Simulation summary

Compound  System  Theory  Remark  Result
nitrided-SiO2/Si(001)  Si dangling bond (backed by three Si, a model of the Pb1 centre) near the interface, d_int = 0.6 Å (in Si, from interface #2)  HSE06  one site in one model  net magnetic moment (spin only) in charge state 0 1 μB; shortest bond distance from the Si atom, to a neighboring Si, charge state 0 2.314 Å; intrinsic atomic orbital charge, Si atom, q = 0 -0.10 e; largest atomic Hirshfeld spin population, on Si, charge state 0 0.61 μB
Ni(CH2CHCH2)2(g) + 6 SiH2I2(g) → NiSi2(s) + 4 SiHI3(g) + 2 CH3CHCH2(g) + 3 H2(g)  -  r2SCAN+rVV10//rev-vdW-DF2  this method missed its lab check, putting depositions too far uphill  reaction energy from total electronic energies -3.15 eV; Gibbs free energy change at 200 °C for gaseous reactants and products each at 1 bar -4.02 eV; Gibbs free energy change at 300 °C for gaseous reactants and products each at 1 bar -4.22 eV; Gibbs free energy change at 400 °C for gaseous reactants and products each at 1 bar -4.42 eV
surface step HI* + O* → OH* + I* over Al/Ni-terminated NiAl(110)  -  RPBE//rev-vdW-DF2  not checked against measurements  reaction energy relative to isolated adsorbed species, without coadsorbate interactions -1.05 eV
gaseous MoO(Me-amd)  name: (N,N'-dimethylacetamidinato)oxomolybdenum  ωB97M-V//ωB97X-D3(BJ)  a ground state's spin is unsure; spin-contaminated  anion relaxation energy (E_relaxed − E_neutral geometry) -0.09 eV